Calculated properties

formula; system; method; remark; core-level Zn 2p3/2 binding-energy shift (relative to Zn bonded to 2 C in gaseous ZnEt2) [eV]
bare amorphous InGaZnO4; "Zn atom (in C2H5Zn; bonded to C, and to 2 O of the surface) of reacted ZnEt2 (split into C2H5Zn (on O) and C2H5 (on In)), coverage 0.86 per nm²"; PBEsol ΔSCF on r²SCAN+rVV10 geometries; "not checked against measurements; one small patch, and a learned potential made the glass; other products may be lower"; -1.27